Ba2Mn3CuAs3Te [P4/nmm, tetragonal] | DFT-HSE06 | calculated band gap 0.89 eV
low-cristobalite aluminium orthophosphate [C2221, orthorhombic] | DFT-r2SCAN | calculated band gap 6.31 eV [experiment: AlPO4 (phase not stated): optical gap 8.1 eV]
ZrRh4In3 [I4/mmm] | DFT-r2SCAN | calculated band gap 0.00 eV
TbFeSi [Pnma, orthorhombic] | DFT-r2SCAN (remark: 4f levels left out) | calculated band gap 0.00 eV
GaSnTe [R-3m, rhombohedral] | r2SCAN+rVV10 | calculated band gap 0.00 eV
KLi3ThO4 [P21/m, monoclinic] | DFT-r2SCAN | calculated band gap 3.49 eV
Fe3N3H2 [Cm] | DFT-r2SCAN | calculated band gap 0.00 eV
CdGeBi2 [I-42d, tetragonal] | DFT-r2SCAN | calculated band gap 0.00 eV
Cs2LaF5 [Pnma, orthorhombic] | PBE0 | calculated band gap 8.61 eV
strontium pernitride (SrN2) [I4/mmm, tetragonal] | DFT-HSE06 | calculated band gap 0.94 eV
SrTeF6 [P21/c, monoclinic] | DFT-r2SCAN | calculated band gap 5.95 eV
Cr2Si [P42/mmc, tetragonal] | r2SCAN+rVV10 | calculated band gap 0.00 eV
ScNbOSe3 [C2/m, monoclinic] | r2SCAN+rVV10 | calculated band gap 0.00 eV
HfTi2N4 [Pnma, orthorhombic] | DFT-r2SCAN | calculated band gap 0.27 eV
MnCo4InAl2 [I4/mmm, tetragonal] | DFT-r2SCAN | calculated band gap 0.00 eV
magnesium telluride (MgTe) [P63/mmc, hexagonal] | evGW0 | calculated band gap 2.29 eV [experiment: MgTe (phase not stated): band gap 3.49 eV]